PET-OMat-S (machine-learned potential) predicts that a neutral titanium-site vacancy (site 1 of 2) in hexagonal Ti4GeC2P (space group P-6m2, No. 187) (32-atom simulation cell, with respect to the elemental phases) has a formation energy E_f of 5.2 eV.
r²SCAN predicts that orthorhombic Ir4Ag3 (space group Fmmm, No. 69) has a DOS within ~0.4 eV of EF of 0.678 states/eV per atom.
HSE predicts that a neutral Y vacancy (site 2 of 2) in YNiB4 (space group I4/mmm) (24-atom cell, from the pure elements) (remark: doubtful: it includes the strain energy of another functional's geometry) has a formation energy E_f of 5.3 eV.
HSE gives the (001) orthorhombic Bi2SSe2 surface (space group Pnma, No. 62) (slab thickness = 17.3 Å) an EA of 4.1 eV.
GGA-PBEsol predicts that tetragonal Cu2CoBr4 (space group I-42m, No. 121) has an effective mass of electrons of 6.74 m0.
optB86b-vdW predicts that the (100) monoclinic Pd6Cu2Ge surface (space group C2/m, No. 12) (slab thickness = 8.0 Å) has an E_vac − EF of 4.8 eV.
HSE gives monoclinic SrTeO4 (space group P2/c, No. 13) a calculated energy band gap of 3.9 eV.
r2SCAN+D3(BJ)+SOC predicts that tetragonal CuHf2Bi3 (space group P-4m2, No. 115) has a DOS within ~0.4 eV of EF of 0.503 states/eV per atom.
r²SCAN predicts that the (10-10) trigonal IrPd2Te6 surface (space group P-31m, No. 162) (slab thickness = 18.5 Å) has a surface energy of 0.6 J/m2.
optB88-vdW gives the (10-10) rhombohedral PtPd2Au surface (space group R-3m, No. 166) (slab thickness = 8.0 Å) (remark: doubtful: it includes the strain energy of another functional's geometry) a surface energy of 1.7 J/m2.
rev-vdW-DF2 gives Au3Ag7Sn (space group P3m1) a DOS within ~0.4 eV of EF of 0.297 states/eV per atom.
HSEsol predicts that the (0001) surface of Pd (space group R-3m) (13.6 Å film) has an E_vac − EF of 5.5 eV. Experimentally, Pd (phase not stated) has a work function of 5.2 eV (approximate, in vacuum).
LDA predicts that monoclinic BaIrO3 (space group C2/m, No. 12) has a DOS within ~0.4 eV of EF of 0.510 states/eV per atom.
HSE03 predicts that the (11-20) surface of Pt3Ni (space group R-3m) (4.1 Å film) (remark: doubtful: it includes the strain energy of another functional's geometry) has a surface energy of 2.1 J/m2.
GGA-PBEsol predicts that a (110)-oriented slab of ordered InP0.5Sb0.5 (film thickness ~9 Å) has an EA of 3.9 eV.
LDA gives Si substituting for P (next to 4 In) in In2AlN2P (space group Pm) (1 in 4) a DOS within ~0.4 eV of EF of 0.089 states/eV per atom.